{"formula": "lone Zn adatom on a suspended 1T-PtSe2 sheet, one layer thick, with a single Pt vacancy", "xc": "rev-vdW-DF2 on r2SCAN+rVV10 geometries", "remark": "the same calculation in r2SCAN+rVV10 missed its lab check; may not be converged; the highest hop lies on one face, not in the crossing", "saddle-point energy for passing through, measured from the free-atom limit [eV]": 0.03, "transition-state energy of through-layer migration, adatom on the pristine layer as reference [eV]": 0.00}
{"formula": "interstitial O atom in the vicinity of the a-SiO2/a-InGaZnO4 interface", "case": "3.7 Å from interface 1 in a-InGaZnO4, bonded to 1 O for q = +2 and to 2 Ga + 1 In for q = -2", "xc": "HSE", "remark": "one site in one model; a metastable level; includes a wider rearrangement of the stack; the defect moves or rebonds away from this site; its depth differs with its charge; this method missed its lab check; includes rebonding", "mass-weighted structural difference between the equilibrium geometries in charge states +1 and 0 [amu^½ Å]": 27.8}
{"formula": "a-InGaZnO4 (cooling rate 3 K/ps)", "case": "O atom (neighbours Ga at 1.85 Å (which has 4 O), In at 2.12 Å (6 O), Zn at 2.13 Å (4 O), In at 2.52 Å (6 O)), undefected host, quenched structure no. 8, broadening width 1 eV, energies corrected to reproduce the experimental peak in ZnO", "xc": "r2SCAN with half a core hole", "remark": "such values missed their lab check; a learned potential made the glass", "O K-edge absorption onset at a cross section of 0.25 Mb [eV]": 531.62, "intensity-weighted mean energy of the O K-edge absorption (528–548 eV) [eV]": 538.63, "E_peak (O K-edge XAS, peak 1 of 2) [eV]": 533.5, "O K-edge photoabsorption peak location (no. 2 of 2) [eV]": 538.9}
{"formula": "SiO2 on Si0.5Ge0.5(001) coherently strained to Si", "case": "Si dangling bond (backed by two Si and one Ge, a centre of the Pb family) near the interface, 0.9 Å into the Si0.5Ge0.5 from interface 1, total charge 0, reaction: Si-F + H2O → Si-OH + HF", "xc": "RPBE + transition-state theory with a kT/h prefactor", "remark": "one path at one site in one model; not checked against measurements", "log10 of the ZPE-corrected reverse rate constant in s⁻¹ at 125 °C": 3.3, "log10 of the ZPE-corrected reverse rate constant in s⁻¹ at 400 °C": 7.4}
{"formula": "amorphous multicomponent oxide with In, Ga and Zn cations in a mole ratio of 2:1:3", "case": "O atom (neighbours Zn at 2.06 Å (which has 6 O), In at 2.10 Å (5 O), Zn at 2.11 Å (5 O), In at 2.37 Å (6 O)), undefected host, quenched structure no. 2, broadening width 1 eV, energies corrected to reproduce the experimental peak in ZnO", "xc": "LAK with a full core hole on r2SCAN geometries", "remark": "such values missed their lab check; a learned potential made the glass", "O K-edge absorption onset at a cross section of 0.25 Mb [eV]": 531.03, "intensity-weighted mean energy of the O K-edge absorption (528–548 eV) [eV]": 538.14, "E_peak (O K-edge XAS, peak 1 of 2) [eV]": 534.0, "O K-edge photoabsorption peak location (no. 2 of 2) [eV]": 540.1}
{"formula": "PtAl", "sg": "P2_13, cubic", "case": "free-standing 1.22 nm thick (100) film, 10 atomic planes, Al/Pt termination top and bottom (cut 0.92 Å above the next Al/Pt plane), top face with an ordered H layer of 4.2 nm⁻², 300 K, I ∥ the less conductive in-plane <100> axis, sphere-projected", "xc": "r²SCAN", "fraction of the ballistic conductance carried by the adsorbed H atoms [%]": 0.9, "fraction of the ballistic conductance carried by layer 1 from the top (Al/Pt) [%]": 10.8, "fraction of the ballistic conductance carried by layer 2 from the top (Al/Pt) [%]": 12.1, "fraction of the ballistic conductance carried by layer 3 from the top (Al/Pt) [%]": 8.9, "fraction of the ballistic conductance carried by layer 4 from the top (Al/Pt) [%]": 10.0, "fraction of the ballistic conductance carried by layer 5 from the top (Al/Pt) [%]": 8.1}
{"formula": "silicon (100) surface in the 2×1 reconstruction with one fluorine atom bonded to each dimer atom", "case": "N atom (bonded to 2 C and Ti, and to Si of the surface) of intact adsorbed Ti(NMe2)4, surface coverage 0.85 nm⁻²", "xc": "PBEsol ΔSCF on r2SCAN+rVV10 geometries", "remark": "not checked against measurements; partly dissociated, with a bond stretched by over 18%; at best metastable, as a reacted form is lower", "N 1s binding energy minus that of N bonded to 2 C and Ti in gas-phase Ti(NMe2)4 [eV]": 1.98}
{"formula": "Ir(111), with a quarter layer of O in fcc hollows (2×2)", "case": "N atom (bonded to 2 H and C, and to Ir of the surface; donating 2 H bonds to O) of intact adsorbed tBuNH2, coverage 0.98 per nm²", "xc": "r2SCAN+rVV10", "bond distance R(N–H) [Å]": 1.02, "bond distance R(N–C) [Å]": 1.51, "N(adsorbate)-Ir(surface) bond distance [Å]": 2.18, "shortest H···O distance as hydrogen-bond donor [Å]": 2.22, "Δz above the uppermost heavy atom of the adsorbate-free surface [Å]": 1.0}
{"formula": "a-GaZnO (Ga:Zn = 2:1)", "case": "Ga atom (bonded to 4 O; 3.17 Å from the defect) at an O vacancy holding one H (charge +1; as H on metal; the missing O was bonded to 2 Ga and 1 Zn; nearest metals Ga at 1.7 Å, Zn at 3.0 Å, Ga at 3.0 Å, Ga at 3.2 Å and Ga at 3.5 Å)", "xc": "r²SCAN", "remark": "such values missed their lab check; a learned potential made the glass; includes a lasting rearrangement of the glass", "⁷¹Ga C_Q [MHz]": 19.4, "electric field gradient asymmetry parameter": 0.79}
{"formula": "aqueous AlF2(H2O)-OAl(OH)2(H2O)", "case": "before any attack on the bond shown by the dash", "xc": "B3LYP-D4/C-PCM", "interatomic distance r(Al-O) for the bond to the departing group [Å]": 1.817}
{"formula": "perovskite BaZrO3 with 1 Zr for Ba and 1 Ba vacancy in 8 formula units", "case": "lowest arrangement found, stress-free, space group Pmm2, pseudocubic axes a ≤ b ≤ c", "xc": "DFT-LDA", "remark": "not checked against measurements", "lattice parameter a [Å]": 4.072, "unit-cell dimension b [Å]": 4.103, "unit-cell dimension c [Å]": 4.123, "V per formula unit [Å³]": 68.89, "average cation–anion–cation bond angle between linked octahedra [°]": 161.4}
{"formula": "bare wurtzite ZnO(10-10)", "case": "surface Zn atom (bonded to 3 O, and to O of the adsorbate; 0.1 Å above the adsorbate-free surface's top heavy atom) beside the adsorbed product of the step MeOH → OMe* + H* (MeOH dissociates at a bond to H), coverage 0.75 per nm²", "xc": "PBEsol ΔSCF on r2SCAN+rVV10 geometries", "remark": "its calibration, in a metal, may not carry over; the product may have lower forms", "binding energy Eb of the zinc 2p3/2 level with respect to the vacuum level of the surface without adsorbates (calibrated to one measured line) [eV]": 1026.12}
{"formula": "antipolar orthorhombic (Pbca) Hf0.5Zr0.5O2 doped with 12.5 cat.% Ga, charge-compensated by oxygen vacancies on 3.12% of the O sites", "case": "epitaxially strained to the (001) plane of the polar phase at +2% biaxial strain, in its own lowest-energy orientation, single Hf14Zr14Ga4O62 SQS", "xc": "DFT-LDA", "remark": "not checked against measurements", "theoretical band gap (counting any defect levels) [eV]": 3.67}
{"formula": "aqueous conversion of [Ru(C2H3O2)2(OH)(H2O)3] (octahedral, doublet, ligand bound by 2 carboxyl O) to [Ru(C2H3O2)2(OH)(H2O)] (octahedral, doublet, ligand bound by 4 carboxyl O)", "case": "balanced by liquid water; ligand, in any protonation state: acetate", "xc": "LC-ωPBE-D3(BJ)/SMD//B3LYP-D4 with no outer waters", "remark": "not checked against measurements", "standard Gibbs energy change at 25 °C [kJ mol⁻¹]": 16.5}
{"formula": "Zr2Al2O7 in the amorphous state", "case": "reaction Zr-O + HCl → Zr-Cl + H-O of one molecule with one Zr-O bond, at a representative 2.18 Å Zr–O bond, with the attacked Zr coordinated by 7 O, and the leaving O by 1 Al and 3 Zr at 99°, 99° and 131° to that bond", "xc": "r2SCAN on r2SCAN+rVV10 geometries", "remark": "the same calculation in r2SCAN+rVV10 missed its lab check on reaction energies; a learned potential made the glass; other bonds change too; the search is unsure in glasses with a metal; the molecule falls apart with no barrier; the attacked bond doesn't fully break; includes a lasting rearrangement of the glass", "reaction energy relative to the gas-phase molecule and the pristine glass (negative = exothermic) [eV]": 2.42}
{"formula": "amorphous multicomponent oxide with In, Ga and Zn cations in a mole ratio of 3:1:1", "case": "In atom (neighbours O at 2.07, 2.12, 2.19, 2.26, 2.29 and 2.35 Å; nearest metal Zn at 3.17 Å), undefected host, quenched structure no. 7", "xc": "LAK ΔSCF on r2SCAN geometries", "remark": "not checked against measurements; a learned potential made the glass", "In 3d XPS binding energy shift vs. the mean over In atoms in the defect-free film [eV]": -0.10}
{"formula": "alpha-quartz silica", "sg": "P3_221, trigonal", "case": "Zr_Si–Ga_Si center, net spin moment: 2 μB for charge +1, 1 μB for charge 0, metastable defect configuration for charge 0", "xc": "HSE", "remark": "it has rearranged away from the named sites; the same atoms are lower as another defect; from an extrapolated curve; such values missed their lab check", "structural relaxation energy of the q = +1 state from the atomic positions of the q = 0 state [eV]": 2.04}
{"formula": "amorphous multicomponent oxide with In, Ga and Zn cations in a mole ratio of 2:1:1", "case": "O atom (bonded to 2 In and 2 Zn; 2.09 Å from the defect) at interstitial H (charge -1; as a hydroxyl; nearest metals Ga at 2.2 Å, Zn at 2.3 Å, In at 2.4 Å, In at 3.0 Å and In at 3.0 Å)", "xc": "r²SCAN", "remark": "not checked against measurements; a learned potential made the glass; it may ionize in a larger cell; metals trap two of the electrons, and in HSE06 such forms are almost never as stable as charge +1; without the cell's charged background, about 0.2 eV higher per unit of positive charge; with the core hole its sign may differ", "O 1s BE shift (initial state only) vs. mean O BE of the defect-free film [eV]": -0.62, "initial-state O 1s core-level binding energy shift relative to the same atom in the defect-free structure [eV]": -0.17}
{"formula": "yttrium in place of an titanium atom in amorphous Ru50Ti50", "case": "averaged over sites", "xc": "RPBE on r2SCAN geometries", "remark": "not checked against measurements; a learned potential made the glass; only 1 site gave a value", "E_f of the substitutional defect relative to bulk Y and bulk Ti [eV]": 1.46}
{"formula": "step CH3CNCH2* → CH3C* + CH2N* on the θ phase of CuAl2, (101) facet, Al/Cu-terminated", "xc": "rev-vdW-DF2", "nitrogen-carbon distance in the activated complex (bond being broken) [Å]": 2.10, "modulus of the imaginary harmonic frequency of the transition structure on a rigid slab [1/cm]": 188, "net adsorbate charge at the transition state from Bader analysis [e]": -2.82, "ZPE correction to the forward barrier [eV]": -0.10}
{"formula": "interstitial H near the interface of HfO2 on GaN(0001)", "case": "4.6 Å into the amorphous HfO2 from interface 2, the N face, (000-1), of GaN against HfO2, bonded to 1 O at charge +1, bonded to 3 Hf at charge -1", "xc": "HSE", "remark": "one site in one model; this method missed its lab check; includes rebonding", "mass-weighted structural difference between the equilibrium geometries in charge states +1 and -1 [amu^½ Å]": 16.9}
{"formula": "amorphous multicomponent oxide with In, Ga and Zn cations in a mole ratio of 5:1:6", "case": "O atom (neighbours Zn at 2.01 Å (which has 4 O), Zn at 2.03 Å (4 O), In at 2.04 Å (5 O), In at 2.18 Å (6 O)), undefected host, quenched structure no. 7, broadening width 1 eV, energies corrected to reproduce the experimental peak in ZnO", "xc": "r2SCAN with a full core hole", "remark": "such values missed their lab check; a learned potential made the glass", "O K-edge absorption onset at a cross section of 0.25 Mb [eV]": 531.78, "intensity-weighted mean energy of the O K-edge absorption (528–548 eV) [eV]": 538.48, "E_peak (O K-edge XAS, peak 1 of 3) [eV]": 533.9, "O K-edge photoabsorption peak location (no. 2 of 3) [eV]": 539.0, "photon energy at the 3rd of 3 O K-edge absorption maxima [eV]": 541.9}
{"formula": "neutral complex [Cu(C5H10NO2S)(H2O)2] in water", "case": "distorted tetrahedral, singlet, ligand bound by 1 amine N and 1 thioether S; ligand, in any protonation state: L-methioninate", "xc": "B3LYP-D4/C-PCM with no outer waters", "O–H distance for the bond involving the most positive hydrogen atom [Å]": 0.970, "zero-point vibrational energy [kJ mol⁻¹]": 534.8, "CN(Cu)": 4}
{"formula": "gaseous Rh(MeCp)(C2H4)", "case": "name: (ethylene)(methylcyclopentadienyl)rhodium", "xc": "G0W0@ωB97X-D3(BJ)//ωB97X-D3(BJ)", "remark": "not checked against measurements", "ionization energy of occupied level 13, counted from the highest, degenerate levels grouped [eV]": 14.1, "ionization energy of occupied level 14, counted from the highest, degenerate levels grouped [eV]": 14.7, "ionization energy of occupied level 15, counted from the highest, degenerate levels grouped [eV]": 15.3, "ionization energy of occupied level 16, counted from the highest, degenerate levels grouped [eV]": 16.9, "ionization energy of occupied level 17, counted from the highest, degenerate levels grouped [eV]": 18.0, "ionization energy of occupied level 18, counted from the highest, degenerate levels grouped [eV]": 18.7}